With MACE-MPA-0 (machine-learned potential), we obtain for C10N2O3Zr15 (space group Cm) (near configuration) a defect–defect interaction energy (negative if attractive) of 0.255 eV.